Computed values

CaSeO4(101) slab [I41/a, no. 88], terminated by Ca over O, from the bulk band edges; r2SCAN; ionisation energy: 6.82 eV
Sr3As4(100) slab [Fdd2, no. 43], terminated by 2 As over 3 Sr, from the bulk band edges; HSE06; ionisation energy: 4.14 eV
InAgTe2(110) slab [I-42d, no. 122], terminated by InAgTe2 over InAgTe2, from the bulk band edges; HSE06; ionisation energy: 5.44 eV
AlY3O6(110) slab [Cmc21, no. 36], terminated by O over Y, O and Al, from the bulk band edges; HSE06; ionisation energy: 6.14 eV
CaAlO4B(010) slab [Ccc2, no. 37], terminated by O over Ca, from the bulk band edges; HSE06; ionisation energy: 7.43 eV
novgorodovaite (Ca2(C2O4)Cl2·2H2O), (021) slab, terminated by O2Cl over C, from the bulk band edges; HSE06; ionisation energy: 8.37 eV
MnFeB2O6(11-1) slab [P-1, no. 2], terminated by 2 O over MnFeB2O2, from the bulk band edges; r²SCAN+U; ionisation energy: 6.79 eV
Pb3P2S8(110) slab [P213, no. 198], terminated by S over a half layer of Pb2S4, S, P, S, Pb, Pb and S, from the bulk band edges; HSE06; ionisation energy: 6.39 eV
SiO2(110) slab [Cc, no. 9], terminated by O over SiO, from the bulk band edges; r2SCAN; ionisation energy: 9.92 eV [lab value: SiO2 (amorphous): ionisation energy 9.4 eV]
AlCl3(010) slab [C2/m, no. 12], terminated by 2 Cl over Al, from the bulk band edges; HSE06; ionisation energy: 9.92 eV
C9H7BrCuN3O2(103) slab [P-1, no. 2], terminated by 2 H over CuH, from the bulk band edges; HSE06; ionisation energy: 5.26 eV
BaGa2O7B2(10-14) slab [R32, no. 155], terminated by O over Ga, O and O, from the bulk band edges; HSE06; ionisation energy: 7.21 eV
RuNiCa2O6(001) slab [C2/m, no. 12], terminated by Ni over O, from the bulk band edges; HSE06; ionisation energy: 4.87 eV
NiFeO5P(001) slab [Pnma, no. 62], terminated by 2 O over Fe, from the bulk band edges; r²SCAN+U; ionisation energy: 6.98 eV
Zn2La2SbAsO2(100) slab [P4mm, no. 99], terminated by LaZnAsO over LaZnSbO, from the bulk band edges; r2SCAN; ionisation energy: 3.21 eV
Os2La3O10(001) slab [C2/m, no. 12], terminated by Os over 2 O, O, O, 2 La, O, O, 2 O, Os and O, from the bulk band edges; HSE06; ionisation energy: 7.04 eV
MgAlO5P(010) slab [P21/c, no. 14], terminated by O over O and AlO, from the bulk band edges; r2SCAN; ionisation energy: 8.45 eV
TlBF4 [Pnma], (101) surface, ending in Tl over 2 F, from the bulk band edges; r2SCAN; ionisation energy: 7.54 eV
pentahydroborite (CaB2O(OH)6·2H2O), (100) slab, terminated by H over O, from the bulk band edges; HSE06; ionisation energy: 7.79 eV
TeO2 [P-1], (-111) surface, ending in O over O and TeO2, from the bulk band edges; r²SCAN+rVV10; ionisation energy: 6.02 eV
KVO2(SO4)·3H2O(001) slab [P21, no. 4], terminated by OH over O, from the bulk band edges; HSE06; ionisation energy: 8.51 eV
BeZnSi2As4 [I-4], (110) surface, ending in BeSiAs2 over ZnSiAs2, from the bulk band edges; r2SCAN; ionisation energy: 5.37 eV
Ga2SbAs(001) slab [I-42d, no. 122], terminated by a half layer of Ga over SbAs, from the bulk band edges; r²SCAN+rVV10; ionisation energy: 4.60 eV
MgCuBiS3(10-1) slab [P21/m, no. 11], terminated by Bi over S, from the bulk band edges; HSE06; ionisation energy: 4.20 eV
V3ZnO8(010) slab [Iba2, no. 45], terminated by a half layer of O over a half layer of O and O, from the bulk band edges; r²SCAN+U; ionisation energy: 7.50 eV
Ca4MgSe5 [R-3m], (10-110) surface, ending in Ca4MgSe5 over Ca4MgSe5, from the bulk band edges; r²SCAN+rVV10; ionisation energy: 4.94 eV
CaBPO5(10-10) slab [P3121, no. 152], terminated by O (out of CaO) over O, P, Ca (out of CaO) and O, from the bulk band edges; HSE06; ionisation energy: 8.13 eV
Ni3Fe4(PO4)6 [P-1], (010) surface, ending in half a plane of O over half a plane of O and FeO, from the bulk band edges; r²SCAN+U; ionisation energy: 7.60 eV
β-LaSc3B4O12(11-23) slab, terminated by 2 O over B, a half layer of Sc, a half layer of O, a half layer of O, Sc, a half layer of B, O, a half layer of O and O, from the bulk band edges; HSE06; ionisation energy: 7.46 eV
MgZnS2 [Pmc21], (010) surface, ending in ZnS over MgS, from the bulk band edges; r2SCAN; ionisation energy: 6.93 eV
Rb2AgCl3 [Pnma], (001) surface, ending in Rb over Cl, from the bulk band edges; r²SCAN+rVV10; ionisation energy: 5.41 eV
Be2PN3(110) slab [Cmc21, no. 36], terminated by BePN2 over BeN, from the bulk band edges; r2SCAN; ionisation energy: 7.00 eV